Computed values

- Au6Ag5Ge (space group Immm): PET-OMat-S (machine-learned potential) lowest zone-center optical phonon frequency (negative if imaginary) 35.29 1/cm
- Ni₃V (space group No. 59): PET-OMat-S (machine-learned potential) lowest zone-center optical phonon frequency (negative if imaginary) 135.6 1/cm